Computed values

Compound & Space group & Case & Functional & Remark & Result \\
\hline
orthorhombic HfO$_{4}$Zr & No. 65 & uniaxial strain ∥ [100]: +1% & DFT (PBEsol) & - & distance from Hf to its farthest first-shell neighbor 2.092 Å; average lateral strain -0.136 % \\
rhombohedral Ir$_{3}$O$_{6}$V & No. 146 & - & DFT (r2SCAN) & - & magnetization M 0.2 μB/atom \\
SnSi5 & P21/m & - & DFT (r2SCAN) & - & volume 22 Å3/atom \\
hexagonal MoTe$_{4}$W & No. 187 & uniaxial strain ∥ [1$\bar{1}$00]: +0.8% & PBE0@PBE & - & calculated band-gap energy 1.7 eV \\
rhombohedral Ga$_{2}$SeTe & No. 160 & (0001)-plane biaxial strain: -1% & PBE+D3(BJ) & - & perpendicular strain ε$_{⊥}$ along the (0001) normal 0.722 % \\
orthorhombic B$_{2}$FePd & No. 26 & - & DFT (LDA) & - & heat of formation -0.2 eV atom⁻¹ \\
rhombohedral O$_{3}$ScY & No. 155 & - & DFT (PBEsol) & - & lowest zone-centre optic mode frequency (negative when imaginary) 165.2 cm-1; ε$_{∞}$ (isotropic average) 4.525; isotropically averaged refractive index n(λ → ∞) 2.127; optical birefringence (extraordinary minus ordinary) -0.069 \\
orthorhombic GeS$_{2}$Sn & No. 31 & - & DFT (PBE) & - & directionally averaged hole effective mass (harmonic mean) 0.316 m₀ \\
tetragonal AsCa$_{2}$K$_{2}$Sb & No. 99 & - & DFT (LDA) & - & volume 34 Å3/atom \\
trigonal AlGaP$_{2}$ & No. 156 & - & PW91 & without LO-TO splitting & top zone-centre optical mode 425 cm-1 \\
Li3Al2 & R-3m & +3% biaxial strain in the (0001) plane & DFT (PBEsol) & - & perpendicular strain ε$_{⊥}$ along the (0001) normal -0.130 % \\
rhombohedral C$_{2}$NbSc & No. 166 & - & DFT (r2SCAN) & - & N(E$_{F}$) 0.134 states/eV per atom \\